DFT results

Crystal, Space group, Functional, Result
KGdRu₃GeSi₂, "P4/nmm, no. 129", r²SCAN, density 5.93 g/cm³; cohesive energy 5.28 eV/atom; states at Fermi level 0.284 per eV per atom
Sr₂NiO₃, "P4₂/mmc, no. 131", r²SCAN, formation energy -2.4 eV per atom